Simulation summary

1. krypton–zirconium neutral-atom pair in isolation, lowest electronic state found, relative to the separated-atom limit: scalar-relativistic CCSD(T) (remark: not checked against measurements) interaction energy (1.5 Å apart) 30.32 eV, interaction energy (1.6 Å apart) 21.18 eV, interaction energy (1.8 Å apart) 10.37 eV, interaction energy (2 Å apart) 4.924 eV, interaction energy (2.2 Å apart) 2.380 eV, interaction energy (2.4 Å apart) 1.176 eV
2. lithium–lutetium neutral-atom pair in isolation, lowest electronic state found, relative to the separated-atom limit: scalar-relativistic ωB97M-V (remark: not checked against measurements) interaction energy (1.5 Å apart) 4.903 eV, interaction energy (1.6 Å apart) 3.549 eV, interaction energy (1.8 Å apart) 1.899 eV, interaction energy (2 Å apart) 0.975 eV, interaction energy (2.2 Å apart) 0.448 eV, interaction energy (2.4 Å apart) 0.190 eV
3. an isolated pair of neutral Ti and V atoms, lowest electronic state found, relative to the separate atoms: scalar-relativistic CCSD(T) (remark: not checked against measurements; less sure, as one determinant describes the pair poorly) interaction energy (1.5 Å apart) 1.198 eV, interaction energy (1.6 Å apart) -0.247 eV, interaction energy (1.8 Å apart) -1.391 eV
4. an isolated pair of neutral N and P atoms, lowest electronic state found, relative to the separate atoms: scalar-relativistic r2SCAN (remark: not checked against measurements) interaction energy (0.8 Å apart) 67.98 eV, interaction energy (0.9 Å apart) 36.41 eV, interaction energy (1 Å apart) 16.81 eV, interaction energy (1.1 Å apart) 5.318 eV, interaction energy (1.2 Å apart) -1.078 eV, interaction energy (1.3 Å apart) -4.354 eV
5. titanium–copper neutral-atom pair in isolation, lowest electronic state found, relative to the separated-atom limit: scalar-relativistic CCSD(T) (remark: not checked against measurements) interaction energy (1.1 Å apart) 45.38 eV, interaction energy (1.8 Å apart) 1.153 eV
6. fluorine–lead neutral-atom pair in isolation, lowest electronic state found, relative to the separated-atom limit: scalar-relativistic CCSD(T) (remark: not checked against measurements) interaction energy (0.35 Å apart) 3116.8 eV, interaction energy (0.4 Å apart) 2189.4 eV, interaction energy (0.45 Å apart) 1579.0 eV, interaction energy (0.5 Å apart) 1157.3 eV, interaction energy (0.6 Å apart) 646.2 eV, interaction energy (0.7 Å apart) 378.0 eV
7. magnesium–vanadium neutral-atom pair in isolation, lowest electronic state found, relative to the separated-atom limit: scalar-relativistic LDA (remark: not checked against measurements) interaction energy (0.15 Å apart) 9659.7 eV, interaction energy (0.2 Å apart) 5512.9 eV, interaction energy (0.25 Å apart) 3461.1 eV, interaction energy (0.3 Å apart) 2350.5 eV, interaction energy (0.35 Å apart) 1648.6 eV, interaction energy (0.4 Å apart) 1147.2 eV
8. xenon–lutetium neutral-atom pair in isolation, lowest electronic state found, relative to the separated-atom limit: scalar-relativistic ωB97M-V (remark: not checked against measurements) interaction energy (2.6 Å apart) 1.300 eV, interaction energy (2.8 Å apart) 0.696 eV, interaction energy (3 Å apart) 0.376 eV, interaction energy (3.25 Å apart) 0.170 eV, interaction energy (3.5 Å apart) 0.065 eV, interaction energy (3.75 Å apart) 0.009 eV
9. lanthanum–tantalum neutral-atom pair in isolation, lowest electronic state found, relative to the separated-atom limit: scalar-relativistic MP2 (remark: not checked against measurements; lacks spin-orbit coupling, which matters here; far from CCSD(T), as second order isn't enough) interaction energy (1.6 Å apart) 17.74 eV, interaction energy (1.8 Å apart) 3.852 eV
10. an isolated pair of neutral Ca and Rb atoms, lowest electronic state found, relative to the separate atoms: scalar-relativistic r2SCAN (remark: not checked against measurements) interaction energy (0.6 Å apart) 771.6 eV, interaction energy (0.7 Å apart) 485.7 eV, interaction energy (0.8 Å apart) 318.5 eV, interaction energy (0.9 Å apart) 211.4 eV, interaction energy (1 Å apart) 141.2 eV, interaction energy (1.1 Å apart) 97.96 eV
11. cobalt–krypton neutral-atom pair in isolation, lowest electronic state found, relative to the separated-atom limit: scalar-relativistic PBE0 (remark: not checked against measurements) interaction energy (0.25 Å apart) 9962.4 eV, interaction energy (0.3 Å apart) 6592.4 eV, interaction energy (0.35 Å apart) 4377.4 eV, interaction energy (0.4 Å apart) 2998.4 eV, interaction energy (0.45 Å apart) 2138.3 eV, interaction energy (0.5 Å apart) 1570.1 eV
12. palladium–lanthanum neutral-atom pair in isolation, lowest electronic state found, relative to the separated-atom limit: scalar-relativistic MP2 (remark: not checked against measurements) interaction energy (1.2 Å apart) 98.78 eV, interaction energy (1.3 Å apart) 60.42 eV, interaction energy (1.4 Å apart) 36.39 eV, interaction energy (1.5 Å apart) 21.14 eV, interaction energy (1.6 Å apart) 11.29 eV, interaction energy (1.8 Å apart) 1.007 eV
13. an isolated pair of neutral Ar and Y atoms, lowest electronic state found, relative to the separate atoms: scalar-relativistic CCSD(T) (remark: not checked against measurements) interaction energy (1.4 Å apart) 32.75 eV, interaction energy (1.5 Å apart) 23.21 eV, interaction energy (1.6 Å apart) 16.43 eV, interaction energy (1.8 Å apart) 8.149 eV, interaction energy (2 Å apart) 3.996 eV, interaction energy (2.2 Å apart) 2.054 eV
14. tin–lutetium neutral-atom pair in isolation, lowest electronic state found, relative to the separated-atom limit: scalar-relativistic ωB97M-V (remark: not checked against measurements) interaction energy (0.9 Å apart) 422.8 eV, interaction energy (1 Å apart) 267.7 eV, interaction energy (1.1 Å apart) 174.7 eV, interaction energy (1.2 Å apart) 116.0 eV, interaction energy (1.3 Å apart) 77.42 eV, interaction energy (1.4 Å apart) 51.67 eV
15. aluminum–hafnium neutral-atom pair in isolation, lowest electronic state found, relative to the separated-atom limit: scalar-relativistic LDA (remark: not checked against measurements) interaction energy (0.25 Å apart) 8861.2 eV, interaction energy (0.3 Å apart) 5611.7 eV, interaction energy (0.35 Å apart) 3730.3 eV, interaction energy (0.4 Å apart) 2586.2 eV, interaction energy (0.45 Å apart) 1845.5 eV, interaction energy (0.5 Å apart) 1337.5 eV
16. zinc–krypton neutral-atom pair in isolation, lowest electronic state found, relative to the separated-atom limit: scalar-relativistic CCSD(T) (remark: not checked against measurements) interaction energy (2.4 Å apart) 1.130 eV, interaction energy (2.6 Å apart) 0.669 eV, interaction energy (2.8 Å apart) 0.389 eV, interaction energy (3 Å apart) 0.219 eV, interaction energy (3.25 Å apart) 0.098 eV, interaction energy (3.5 Å apart) 0.036 eV